Q: What does PBEsol ΔSCF on HSE06 geometries give for an O atom (bonded to 1 Ga at 1.89 Å, 2 Zn at 2.00 to 2.02 Å and 1 Hf at 2.32 Å; 2.8 Å from the defect's centre; 0.6 Å into the amorphous InGaZn4O7 from the interface) at an O vacancy with 2 N in place of 2 O beside it (charge 0; 1.1 Å into the amorphous InGaZn4O7 from the interface) in a stack of non-crystalline HfO₂ layer over a non-crystalline InGaZn₄O₇ underlayer (remark: atoms' shifts narrowly missed their lab check; one small model of the interface; includes a wider rearrangement of the stack)?
A: The O 1s binding energy shift relative to the average inside the defect-free amorphous InGaZn₄O₇ is -0.46 eV, the O 1s binding energy shift due to initial-state effects, relative to the line averaged over the interior of the amorphous InGaZn₄O₇ before the defect is introduced is -0.59 eV and the final-state contribution to the O 1s core-level shift relative to the mean line inside defect-free amorphous InGaZn₄O₇ is 0.13 eV.

Task: estimate the RPBE-D3//r²SCAN+rVV10 result for SnCl₄/Si(111):H, with each top-layer Si bonded to a single H (molecularly adsorbed at 0.87 per nm²) (remark: not checked against measurements).
Answer: E_ads (negative for stable adsorption) -0.33 eV

Q: What does r²SCAN+rVV10 give for the reaction Ge-Se + HCl → Ge-Cl + H-Se of one molecule with one Ge-Se bond in amorphous GeSe2 (at one 2.4 Å bond picked for a low product, with the attacked Ge bonded to 4 Se, and the leaving Se to 2 Ge at an angle of 79° to the bond, with the molecule beside it, before it reacts) (remark: a learned potential made the glass)?
A: The Bader charge on the attacked Ge atom is 0.99 e, the atoms-in-molecules (AIM) net charge of the leaving selenium is -0.52 e, the net Bader charge on the reacting molecule's Cl is -0.36 e and the partial charge (Bader) on the transferred H is 0.32 e.

Q: What does optB86b-vdW on r²SCAN geometries give for Be on C's site in WC (P-6m2) (rich limits set by the pure elements or spontaneous vacancies, ignoring other compounds) (remark: not checked against measurements)?
A: The solution energy of Be under W-rich conditions, relative to bulk Be is 3.11 eV and the solution energy of Be under C-rich conditions, relative to bulk Be is 3.60 eV.

Task: estimate the r²SCAN molecular dynamics result for the recoil ejection of HfBr2 from the surface of a-HfO₂ carrying 6.7 OH nm⁻², 6.7 nm⁻² of which were then replaced by Br (outward normal recoil of the entire HfBr₂ group, E = 11.31 eV (2 Hf-O + 1 Hf-Br bonds to the substrate, Hf depth 2.07 Å from the topmost atom), 1.19 nm² lateral cell, 0 K, 1 trajectory, ejected fragment = kicked atoms + ligands carried along − any that split off) (remark: may be off, as the trajectory didn't conserve energy well; a learned potential made the glass).
Answer: force pulling the departing fragment back at t = 23.04 fs 4.56 eV/Å, force pulling the departing fragment back at t = 43.92 fs 2.54 eV/Å, force pulling the departing fragment back at t = 67.82 fs 3.62 eV/Å, force pulling the departing fragment back at t = 94.31 fs -0.10 eV/Å, force pulling the departing fragment back at t = 124.06 fs 4.50 eV/Å and force pulling the departing fragment back at t = 158.27 fs 2.51 eV/Å

Task: estimate the r²SCAN result for zinc-blende SiC (3C, F-43m) with 6.25% O substitution on the Si sublattice (3.0×10²¹ dopants/cm³) (periodic impurities in the neutral charge state, lattice vectors from r2SCAN before doping, defect point group C_2v, SOC off) (remark: not checked against measurements).
Answer: doping-induced shift of the lowest level of the split conduction band edge (minority spin) 0.348 eV, spectral weight (SW) of the lowest-energy minority-spin level arising from CBM splitting 29 %, energy of the second-lowest minority-spin CBM-derived level relative to the undoped CBM 0.402 eV and minority-spin spectral weight of the second-lowest level of the split conduction band edge 53 %

Task: estimate the HSE06-D3(BJ)//r²SCAN+rVV10 result for the etch step (*O)2(*S)SiF + HF(g) + NH3(g) → (*O)(*S)SiF2 + *OH + NH3(g) (HF breaking the Si-O back bond, with NH3 as the proton's relay; S in place of one of the site's O neighbours) on OH-covered SiO₂ (101) surface (α-cristobalite model) with 4.9 (Si-O)3Si-OH groups per nm² (lateral cell area of 1.63 nm²) (remark: not checked against measurements; a better way to the gas may need less; the product is barely a minimum).
Answer: E_des of the gaseous product 0.51 eV

Q: What does r²SCAN ΔSCF give for an O atom (neighbours Ga at 1.86 Å (which has 4 O), Ga at 1.87 Å (4 O), Ga at 1.92 Å (4 O); 2.07 Å from the defect) at an O vacancy (charge +2; the missing O was bonded to 3 Ga; nearest metals Ga at 2.1 Å, Ga at 2.2 Å, Ga at 3.0 Å, Ga at 3.1 Å and Ga at 3.3 Å) in amorphous-phase Ga₂O₃ (remark: not checked against measurements; a learned potential made the glass; without the cell's charged background, about 0.2 eV higher per unit of positive charge)?
A: The O 1s core-level shift (CLS) from the mean O binding energy in the pristine film is 1.13 eV.

Task: estimate the B3LYP-D4/C-PCM with no outer waters result for [Ba(NH₃)(OH)(H₂O)₆]⁺(aq) (distorted dodecahedral, singlet).
Answer: distance from the most positive H to its bonded O atom 0.970 Å, E_ZPE 482.6 kJ/mol and ligancy of Ba 8

Task: estimate the transition-state theory on PBEsol with r²SCAN+rVV10's prefactor result for one adsorbed palladium atom at a step with a triangular microfacet (B type) on the (111) surface of aluminum (remark: the same calculation in r2SCAN+rVV10 missed its lab check on barriers; the adatom is metastable, as it's lower once it enters or rearranges the surface).
Answer: rate constant k(25 °C) per path for descent of the step by hopping 310 s⁻¹, rate constant k(100 °C) per path for descent of the step by hopping 30000 s⁻¹, rate constant k(250 °C) per path for descent of the step by hopping 5.7e+06 s⁻¹ and rate constant k(400 °C) per path for descent of the step by hopping 1e+08 s⁻¹

Task: estimate the r²SCAN result for CdTe (cadmium telluride) (#216) (tensile loading in the [221] direction, uniaxial stress state).
Answer: lowest phonon frequency at 17.5% tensile strain (small-supercell wavevectors, translational modes excluded, negative if imaginary) 0.69 THz

Task: estimate the HISS result for a Si dangling bond (backed by three Si, a centre of the Pb family) with Sb in place of the Si near the interface of Si4O5N2 on Si(001) (0.9 Å into the Si from interface 1) (remark: one site in one model; shallow levels aren't counted).
Answer: stable charge state throughout the Si band gap 0.00 e

Q: What does B3LYP-D4/C-PCM with no outer waters give for aqueous [Ti(C7H5O3)(OH)(H2O)3]²⁺ (distorted octahedral, singlet, ligand bound by 1 carboxyl O and 1 phenolic O, protonated at carboxyl O; ligand, in any protonation state: salicylate)?
A: The distance from the most positive H to its bonded O atom is 0.973 Å, the E_ZPE is 518.0 kJ/mol and the ligancy of Ti is 6.

Q: What does r²SCAN give for interstitial H close to the a-SiO₂/(2̄01)-oriented β-Ga₂O₃ interface (1.6 Å into the amorphous SiO2 from interface 2, bonded to 1 O at charge +1, bonded to 1 Ga at charge -1, Fermi level at the VBM of β-Ga2O3, against H2 molecules) (remark: one site in one model; the H stays a proton, with its electrons on the stack's own atoms; not checked against measurements)?
A: The defect formation energy E_f for q = 0 is 1.95 eV.

Task: estimate the HSE06 (relaxed in HSE06) + transition-state theory with r²SCAN prefactors result for interstitial H in amorphous In-Ga-Zn oxide (In:Ga:Zn = 1:2:1) (mean over samples) (remark: a learned potential made the glass; the activation energy is too high, to judge by measurements).
Answer: log10 of the defect diffusivity in cm²/s, charge +1, 100 °C -17.9, log10 of the defect diffusivity in cm²/s, charge +1, 200 °C -14.4, log10 of the defect diffusivity in cm²/s, charge +1, 300 °C -12.2 and log10 of the defect diffusivity in cm²/s, charge +1, 400 °C -10.6

Task: estimate the HISS result for self-trapped holes (a peroxide at charge +2) in amorphous Ga-Zn oxide (Ga:Zn = 1:2) (VBM-site average) (remark: a learned potential made the glass; not checked against measurements, and a related check on crystals missed).
Answer: (0/2+) transition level below the conduction band 2.58 eV and (0/2+) transition level above the valence band 1.05 eV